Computed values

We ran DFT-r2SCAN on TaNb2Ge6 (space group C222) and found that its average volume per atom is 16.1 Å3/atom.